Simulation summary

When Cu2 Ge1 Se2 Te1 [Imm2] is calculated with PET-MAD-S 1.6 (machine-learned potential), the volume per atom is 23 Å3/atom.
When B4 Ni1 [R-3m] (-1% biaxial strain in the (0001) plane) is calculated with PBEsol, the volume per atom is 7 Å3/atom.
We ran PET-OMAD-S (machine-learned potential) on Au1 C1 Nb2 [R3m] and found that its volume per atom is 15 Å3/atom.
We ran r2SCAN on I3 Li1 V1 [P63/mmc] (remark: not the ground state) and found that its volume per atom is 37 Å3/atom.
When ordered Cd0.8Zn0.2S0.8Se0.2 [R3m] is calculated with LDA, the volume per atom is 23 Å3/atom.
When ScRhNi2 [P4/mmm] is calculated with GAM, the volume per atom is 14 Å3/atom.
When VMo [Pm-3m] (1 + 1 superlattice) is calculated with PET-OMAD-S (machine-learned potential), the volume per atom is 14 Å3/atom.
When ordered Cs0.5K0.5Cl [R-3m] is calculated with r2SCAN, the volume per atom is 55 Å3/atom.
When Hg1 S1 Sb4 Sc4 [R3m] is calculated with mBEEF, the volume per atom is 35 Å3/atom.
When ordered Zn0.75Hg0.25S [Cmmm] is calculated with HSE06, the volume per atom is 18 Å3/atom.
We ran r2SCAN on Mg2 O4 Pd1 [Cmmm] and found that its volume per atom is 11 Å3/atom.
We ran r2SCAN on ordered Sn0.25Si0.75 [R-3m] (-1.5% biaxial strain in the (0001) plane) and found that its volume per atom is 23 Å3/atom.
We ran r²SCAN+rVV10 on C15b Laves phase MgCu4Sn (-1% biaxial strain in the (001) plane) and found that its volume per atom is 14 Å3/atom.
When Cu1 In3 P2 Te2 [P-4m2] is calculated with PBEsol, the volume per atom is 27 Å3/atom.
When zinc-blende MgSe [F-43m] is calculated with HSE06, the volume per atom is 26 Å3/atom.
We ran r²SCAN+D3(BJ) on Ga5 In1 P3 Sb3 [P3m1] and found that its volume per atom is 25 Å3/atom.